With r²SCAN+rVV10, we obtain for the band of the wag of NH2 bonded to Al (mixed with the rock of NH2 bonded to Al; the higher in wavenumber of 2 such; 3 modes per cell) at the reacting site after the step N-H* + MoO2Cl2 → N-MoO2Cl* + HCl on AlN(10-10), with one NH2 on each top Al and one H on each top N (0.9 nm² cell) (remark: the product may have lower forms) a relative contribution of the named vibration to the band of 46 %.

Calculations on an F atom (bonded to Xe) of intact adsorbed XeF2 on clean (-111) face of ZrO<sub>2</sub> in the monoclinic phase (coverage 0.75 per nm²) with r²SCAN ΔSCF on r²SCAN+rVV10 geometries (remark: its lab check passed, but had no case like this; at best metastable, as a reacted form is lower; less sure, as electrons probably drifted into a level that the hole pulls down) yield a binding energy E<sub>b</sub> of the fluorine 1s level with respect to the vacuum level of the surface without adsorbates (calibrated to one measured line) of 690.35 eV.

With optB86b-vdW on r²SCAN geometries, we obtain for Fe on Os's site in OsAl [Pm-3m] (remark: not checked against measurements) a Fe impurity formation energy, referenced to bulk Fe and bulk Os of 0.34 eV.

With harmonic transition-state theory on optB88-vdW//rev-vdW-DF2, we obtain for the surface reaction CH<sub>3</sub>C(N)NC_ads → CH<sub>2</sub>C(N)NC_ads + H_ads on RuAl(110), Al/Ru termination (remark: the same calculation in rev-vdW-DF2 missed its lab check on barriers) a log10(k<sub>1</sub>/s⁻¹), forward step, T = 200 °C of 2.0, a log10(k<sub>1</sub>/s⁻¹), forward step, T = 300 °C of 3.8, a log10(k<sub>1</sub>/s⁻¹), forward step, T = 400 °C of 5.0 and a log10 of the reverse rate constant in s⁻¹ at 300 °C, per site at unit coverages of 5.7.

Calculations on the aqueous cleavage of the Si-O bond of Si(OH)2F-OSiH3 (a cluster model of SiO2) by water (no further explicit waters, etchant at 1 mol/L, associative path) with ωB97M-V/C-PCM//B3LYP-D4 (remark: this method missed its lab check) yield a free energy of activation ΔG<sub>act</sub> (25 °C, max. rise from reactants or any prior minimum) of 125.2 kJ/mol and a log10 of the Eyring rate constant per bond (s⁻¹) in pure water at 25 °C of -9.1.

Calculations on C on Si's site next to interstitial Cl in diamond cubic Si [Fd-3m] (net spin 1 μB at charge 0 and 0 μB at charge -1, in a metastable form at charge -1) with hybrid DFT (HSE06) (remark: one charge would lose its carrier to a band; such barriers missed their lab check, and real ones can be far lower) yield a classical electron trapping barrier from configuration-coordinate potential energy curves, defect charge 0 before capture of 0.08 eV and a Marcus barrier for electron capture in charge state 0 of 0.07 eV.

With PW6B95-D3(BJ)//ωB97X-D3(BJ), we obtain for the abstraction reaction InF<sub>3</sub> + GeH<sub>3</sub> → InF<sub>2</sub> + GeH<sub>3</sub>F in the gas phase an enthalpy of reaction at 298 K of -114.3 kJ/mol.

Calculations on a Sc–Si defect pair (Sc<sub>Hf</sub>–Si<sub>Hf</sub>) in baddeleyite-type hafnium oxide (charge 0, spin 1/2, about C1 symmetry, nucleus: Hf with 7 O at 2.03 to 2.25 Å, 2.21 Å from the atom with the most spin) with PBEsol on HSE06 geometries (remark: a lower, rearranged state exists; the isotropic part lacks core polarization) yield a ¹⁷⁷Hf isotropic hyperfine parameter a<sub>iso</sub> of -15.9 MHz and an axial part (A∥ − A<sub>iso</sub>)/2 of the ¹⁷⁷Hf hyperfine tensor of -0.51 MHz.

Calculations on the reaction CH3O* → HCHO* + H* on Hf/N-terminated HfN(100) with rev-vdW-DF2 yield a transition-state C–H bond length for the bond being broken of 2.52 Å, an absolute value of the transition-state imaginary frequency, frozen slab of 126 cm-1, a net QTAIM charge on the adsorbate in the transition state of -0.90 e and a change in forward activation energy on including zero-point energy of -0.19 eV.

With DFT (r2SCAN), we obtain for an extra Ir atom in methyl-doped organosilicate glass (SiCOH) at one CH3 to three Si (charge +1, mean over cells) (remark: the glass is a bond-switching model; a saddle is unconfirmed; an electronic state is unsure) a Bader charge of Ir at the migration saddle point of 0.59 e, a total spin moment at the transition state (TS) of the hop of 0.7 μ_B, an Ir nearest-neighbor distance at the top of the migration barrier of 1.52 Å and a glass strain energy at the top of the migration barrier of 7.67 eV.

Calculations on the reaction SiH4* → SiH3* + H* on Mo(110) precovered with 2.3 (Cp) per nm² (1.75 nm² cell) with harmonic transition-state theory on rev-vdW-DF2 (remark: this method missed its lab check on clean surfaces' barriers; an adsorbed state may be short-lived; it may split as it lands) yield a log10(k<sub>1</sub>/s⁻¹), forward step, T = 200 °C of 12.9, a log10(k<sub>1</sub>/s⁻¹), forward step, T = 300 °C of 12.9 and a log10(k<sub>1</sub>/s⁻¹), forward step, T = 400 °C of 12.9.

Calculations on a cluster of 2 nickel atoms on adsorbate-free CoSi<sub>2</sub>(111) whose surface is a Si-Co-Si trilayer (lowest flat-lying form) with r²SCAN+rVV10 yield a smallest Ni-Ni separation within the cluster of 2.58 Å, a shortest distance to a surface Co atom of 2.24 Å, a Bader charge transfer from the cluster to the support (positive when the cluster loses electrons) of -0.28 e, a Hirshfeld net spin population N↑ − N↓ of the cluster of 0.7 μ_B and a cluster/support interaction energy with the isolated cluster kept at its adsorbed geometry (positive for attraction) of 8.09 eV.

With harmonic transition-state theory on rev-vdW-DF2, we obtain for the reaction Al(CH3CH(CH2)CH3)I2* → AlI2* + CH3CH(CH2)CH3* on Al/Cu-terminated η2-CuAl(001) (axes b < c < a) (remark: this method missed its lab check on barriers) a log10(k<sub>1</sub>/s⁻¹), forward step, T = 200 °C of 6.2, a log10(k<sub>1</sub>/s⁻¹), forward step, T = 300 °C of 7.3, a log10(k<sub>1</sub>/s⁻¹), forward step, T = 400 °C of 8.0, a log10 of the reverse rate constant in s⁻¹ at 300 °C, per site at unit coverages of 8.5 and a log10 of the reaction probability per gas-surface collision at 300 °C of 0.0.

With hybrid DFT (HSE06), we obtain for C on a lattice site (C<sub>Te</sub>) in trigonal tellurium [P3<sub>1</sub>21] (remark: an unsure finite-size correction; a charge may not be stable; spin-orbit coupling matters here, and is left out; this method missed its lab check) a (0/-1) thermodynamic transition level below the conduction band edge of 0.37 eV and a (-1/-2) thermodynamic transition level below the conduction band edge of 0.25 eV.

With DFT (LDA), we obtain for the perovskite polymorph of SrTiO<sub>3</sub> ((110) film clamped to the lattice of LaNiO3, space group Imma, pseudocubic axes a ≤ b) (remark: the same calculation in r2SCAN+rVV10 missed its lab check; functionals disagree on whether it's polar; r2SCAN+rVV10 missed a lab check of how strain shifts anatase's soft mode; omits the quantum motion that keeps real SrTiO3 non-polar) an a-axis soft-mode contribution normalized to the a-axis ionic dielectric constant of 0.52 and a relative contribution of the soft mode to the lattice dielectric constant along b of 0.52.

Calculations on (Sc, P) co-doped monoclinic HfO<sub>2</sub> (P21/c) with 9.38% Sc and 9.38% P on the cation sites (stress-free, one quasi-random Hf26Sc3P3O64 cell) with HSE06 on r²SCAN+rVV10 geometries (remark: not checked against measurements) yield an E<sub>HOMO</sub> − E<sub>HOMO</sub>(polar Pca2_1 phase), anion-aligned of -0.40 eV and a CBM relative to the polar Pca21 phase's CBM, anion-aligned of -0.36 eV.

Calculations on the reaction PH2C(CH3)3(g) → PHC(CH3)3* + H* (dissociative adsorption) at the two atoms of one dimer (bare As and bare As) on clean GaAs(001) with the β2(2×4) reconstruction (the dimer is a top one, 2.55 nm² cell) with r²SCAN+rVV10 (remark: this method missed its lab check on barriers; the adsorbed state is at another site) yield an E<sub>a</sub> (relative to the adsorbed state) of 1.79 eV.

With ωB97X-D3(BJ), we obtain for gaseous Pt(cod)Cl2 (cod: 1,5-cyclooctadiene) a dipole moment μ of 8.92 D.

Calculations on Zr-site-substituted SrZrO<sub>3</sub> in the perovskite structure (2 Hf per 8 f.u.) (one quasi-random cell, stress-free, space group P21/m, pseudocubic axes a ≤ b ≤ c) with DFT (LDA) (remark: the same calculation in PBEsol on the r2SCAN+rVV10 structure missed its lab check) yield a high-frequency dielectric constant along a of 4.59, an ε<sub>∞</sub> (E ∥ b) of 4.63 and a c-axis electronic dielectric constant of 4.63.

Calculations on the gas-phase reaction Rh(C<sub>2</sub>H<sub>4</sub>)(acac) + HBr → RhH(C<sub>2</sub>H<sub>4</sub>)(acac)Br (acac: acetylacetonate) with ωB97X-D3(BJ) yield a Hirshfeld stockholder charge of the first reactant's rhodium atom of 0.33 e, a separation between the Br and H atoms of the second reactant's reacting bond of 1.42 Å, a MBO(Br–H) for the reacting bond in the second reactant of 0.99 and a Hirshfeld charge on Br in the second reactant of -0.10 e.

Calculations on Pd(C<sub>10</sub>H<sub>12</sub>N<sub>2</sub>O<sub>8</sub>)²⁻ (aq) (square planar, singlet, ligand bound by 2 amine N and 2 carboxyl O; ligand, in any protonation state: ethylenediaminetetraacetate) with B3LYP-D4/C-PCM with no outer waters yield a zero-point energy of 625.3 kJ/mol and a Pd coordination number of 4.

Calculations on the reaction Si-O + CH3OH → Si-OCH3 + H-O of one molecule with one Si-O bond in organosilica glass (SiCOH) with equimolar CH3 and Si (model composition Si<sub>22</sub>C<sub>22</sub>O<sub>33</sub>H<sub>66</sub>) (at one 1.63 Å bond picked as typical, with the attacked Si bonded to 3 O and 1 C, and the leaving O to 2 Si at an angle of 148° to the bond) with PBE0-D3(BJ) on r²SCAN+rVV10 geometries (remark: the glass is a bond-switching model) yield a computed Γ-point band gap of the cell before the molecule is introduced of 7.66 eV, a computed Γ-point band gap of the supercell in the pre-reaction complex of 7.35 eV, a computed HOMO–LUMO gap of the transition-state cell at Γ of 7.39 eV and a computed supercell band gap at Γ in the product state of 7.72 eV.

With HISS, we obtain for C-for-O substitution with extra F near the interface of a-SiO<sub>2</sub> capping a-InGaZnO<sub>4</sub> (model 2) (6.6 Å into the amorphous InGaZnO4 from interface 1) (remark: one site in one model; includes a wider rearrangement of the stack; an unsure charge correction; not checked against measurements) a passivation reaction energy at the midgap Fermi level of amorphous InGaZnO<sub>4</sub>, chemical potential set by F<sub>2</sub> molecules (negative if exothermic) of -1.71 eV and a ΔE of the reaction defect + HF → passivated defect + 1/2 H<sub>2</sub> at E<sub>F</sub> = midgap of amorphous InGaZnO<sub>4</sub> (ΔE < 0 exothermic) of 1.33 eV.

With r²SCAN+rVV10 on rev-vdW-DF2 geometries, we obtain for an ordered monolayer of the phosphonic acid C11H26NO3P (R-PO(OH)2 → RPO3H* + ½ H2, R = 11-aminoundecyl) on clean Al(111) (4.84 molecules per nm², 1 per cell) (remark: not checked against measurements; a thicker slab binds a little more weakly) a ΔE<sub>rxn</sub> per molecule (vs uncoated surface + gas, negative if favourable) of -3.45 eV.

With LAK on r²SCAN geometries, we obtain for a Ga atom (bonded to 4 O; 3.86 Å from the defect) at interstitial H (charge +1; as a hydroxyl; nearest metals Zn at 2.3 Å, Ga at 2.6 Å, In at 2.6 Å, In at 2.7 Å and Ga at 2.9 Å) in amorphous phase of In-Ga-Zn-O with 2:3:1 cation stoichiometry (remark: such values missed their lab check; a learned potential made the glass) a ⁷¹Ga quadrupolar coupling constant C_Q of 10.1 MHz.

With DFT (r2SCAN), we obtain for an O atom (bonded to 2 Ga and 1 Zn; 3.67 Å from the defect) at an O vacancy with one H 2.8 Å away (charge -1; as H on metal; the missing O was bonded to 2 Ga and 1 Zn; the metals nearest to the vacant site are Ga at 1.5 Å, Zn at 1.9 Å, Ga at 2.1 Å, Zn at 3.3 Å and Ga at 3.4 Å) in amorphous gallium zinc oxide with an atomic Ga:Zn ratio of 1:1 (remark: such values missed their lab check; a learned potential made the glass; metals trap two of the electrons) a ¹⁷O quadrupole coupling C_Q (eQV_zz/h) of 5.81 MHz and an asymmetry parameter of the nuclear quadrupole interaction of 0.40.

Calculations on amorphous Ru<sub>24</sub>Mo<sub>36</sub>N<sub>40</sub> (a-Ru<sub>24</sub>Mo<sub>36</sub>N<sub>40</sub>) (melt-quenched, atoms at rest) with r²SCAN + Kubo-Greenwood on PBEsol geometries (remark: this method missed its lab check on glasses; a learned potential made the glass) yield a residual dc resistivity of 203 micro-ohm cm.

Calculations on the reaction Al(CH3)* → Al* + CH3* on Al-terminated D023-ZrAl3(110) with harmonic transition-state theory on r²SCAN+rVV10//rev-vdW-DF2 (remark: the same calculation in rev-vdW-DF2 missed its lab check on barriers) yield a log10(k<sub>1</sub>/s⁻¹), forward step, T = 200 °C of 2.8, a log10(k<sub>1</sub>/s⁻¹), forward step, T = 300 °C of 4.4, a log10(k<sub>1</sub>/s⁻¹), forward step, T = 400 °C of 5.5 and a log10 of the reverse rate constant in s⁻¹ at 300 °C, per site at unit coverages of 6.5.

Calculations on the reaction SiH3Cl* → SiH3* + Cl* on Si-terminated TaSi2(10-12) precovered with 9.2 Cl per nm² (1.53 nm² cell) with optB88-vdW//rev-vdW-DF2 (remark: the same calculation in rev-vdW-DF2 missed its lab check on clean surfaces' barriers; the layer has a lower arrangement that the search missed; the barrier may be too high, as the path starts above the reactants' lowest state; the surface itself rearranges; counts from the reactant's rearranged layer; the top may be too high, as its layer is in a higher form than the reactant's; may include a further rebuilding of the surface; the layer is metastable) yield an energy of the activated complex relative to the reactant in the gas phase of 2.60 eV.

Calculations on the K interstitial (K<sub>i</sub>) in cubic ordered Mg<sub>0.125</sub>Zn<sub>0.875</sub>Se [F-43m] (an ordered alloy, in the growth that favours it most, with chemical potentials relative to the elements of -1.4 eV for K) with r²SCAN with HSE06 band edges (remark: a lower state may be missing; not checked against measurements) yield a ΔE<sub>f</sub>(q = +1) with the Fermi energy at the VBM of 1.23 eV and a formation energy with the Fermi level at midgap of 2.47 eV.

With transition-state theory on HSE06-D3(BJ)//r²SCAN+rVV10 with a ωB97M-V cluster correction, we obtain for the reaction O-H* + Ta(NMe2)5 → O-Ta(NMe2)4* + HNMe2 (first ligand exchange) on Ge(100)-(2×1), with one OH and one H on each dimer, and every OH on the same side of the row (1.28 nm² cell) (remark: r2SCAN+rVV10 missed its lab check on barriers) a log10 of the rate constant in s⁻¹ from the adsorbed state at 100 °C of 11.1, a log10 of the rate constant in s⁻¹ from the adsorbed state at 200 °C of 11.4, a log10 of the rate constant in s⁻¹ from the adsorbed state at 300 °C of 11.6 and a log10 of the rate constant in s⁻¹ from the adsorbed state at 400 °C of 11.7.

With HSE06 on HSE06+D3(BJ) geometries, we obtain for a W atom (bonded to 1 H at 1.88 Å and 5 Se at 2.49 to 2.53 Å; bonded to the added H; 3.1 Å into the monolayer WSe2 from the other interface) at a Se vacancy with added 2 H (charge -1; spin moment 1 μB; 2.0 Å into the monolayer WSe2 from the interface) in a stack of amorphous HfO2 on monolayer WSe2 (remark: one small model of the interface) a tungsten partial atomic charge (IAO scheme, ground state) of 0.33 e.